First-principles data

LAK predicts that H_i in a supercell of m-HfO2(010) between TiN(001) electrode slabs with an added 3.7 O per nm² (in m-HfO2, 5.6 Å from the electrode surface plane at interface 1, areal density 9.4×10¹³ cm⁻²) (remark: one site in one model) has a ΔN_Bader of the electrode due to the defect (positive for electrons gained) of 0.59 and a Q_Bader(H) of 0.62 e.